DFT results

With r2SCAN meta-GGA, we obtain for the monoclinic BaRh2Si9(010) surface (space group C2/c, No. 15) (remark: may be polar) a surface energy per unit area of 1.25 J m⁻².

With r2SCAN meta-GGA, we obtain for the orthorhombic NaYIrO4(102) surface (space group Pnma, No. 62) a surface energy per unit area of 1.32 J m⁻².

Calculations on the orthorhombic CaMg2Pt(130) surface (space group Cmcm, No. 63) with r2SCAN meta-GGA yield a surface energy per unit area of 0.82 J m⁻².

Calculations on the tetragonal Cd3BeTe4(102) surface (space group I-42m, No. 121) with r2SCAN+rVV10 yield a surface energy per unit area of 0.40 J m⁻².

With r2SCAN meta-GGA, we obtain for the tetragonal diiron boride(001) surface (space group I4/mcm, No. 140) a surface energy per unit area of 2.80 J m⁻².

With r2SCAN meta-GGA, we obtain for the orthorhombic YPd2Ge(211) surface (space group Pnma, No. 62) a surface energy per unit area of 1.32 J m⁻².

With r2SCAN meta-GGA, we obtain for the tetragonal Hf2ZrSi2(110) surface (space group P4/mbm, No. 127) a surface energy per unit area of 2.34 J m⁻².

Calculations on the monoclinic Ag2SiS3(100) surface (space group P2_1/c, No. 14) with r2SCAN meta-GGA (remark: perhaps lowered by a distortion) yield a surface energy per unit area of 0.30 J m⁻².

With r2SCAN meta-GGA, we obtain for the cubic Fe2IrGa(111) surface (space group F-43m, No. 216) a surface energy per unit area of 1.94 J m⁻².

With r2SCAN meta-GGA, we obtain for the (100) surface of PtICl (space group P-1) a surface energy per unit area of 0.03 J m⁻².

Calculations on the (011) surface of MnIr8As23 (space group Pm) with r2SCAN meta-GGA yield a surface energy per unit area of 1.33 J m⁻².

Calculations on the tetragonal BaNd2ZnO5(213) surface (space group I4/mcm, No. 140) with r2SCAN+rVV10 yield a surface energy per unit area of 1.39 J m⁻².

Calculations on the (111) surface of ZrCdZn2 (space group P4/mmm) with r2SCAN meta-GGA yield a surface energy per unit area of 1.35 J m⁻².

Calculations on the (10-1) surface of Ca2AlTaO6 (space group P21/c) with r2SCAN meta-GGA yield a surface energy per unit area of 1.57 J m⁻².

Calculations on the (100) surface of Ba15SrZr12Ti4O48 (space group Cm) with r2SCAN meta-GGA yield a surface energy per unit area of 1.15 J m⁻².

With r2SCAN meta-GGA, we obtain for the tetragonal MgZr2Cu(101) surface (space group P4mm, No. 99) a surface energy per unit area of 1.69 J m⁻².